Simulation summary

## perovskite KTaO₃
PBE0 results
computed E_gap: 4.25 eV
measured: band gap = 3.6 eV (n-type)